Simulation summary

| Compound | Space group | Method | Result |
|---|---|---|---|
| AgCu2SiS4 | I-42m | r2SCAN | electronic DOS in a window of about ±0.2 eV centered on the Fermi energy 0.760 states/eV per atom |
| full-Heusler Co2FeGa | - | rSCAN | electronic DOS in a window of about ±0.2 eV centered on the Fermi energy 0.379 states/eV per atom; average v_F 5.078 10⁵ m/s; spin polarization P close to the Fermi level -2.55 %; highest spin magnetic moment among all atomic sites 2.919 Bohr magnetons |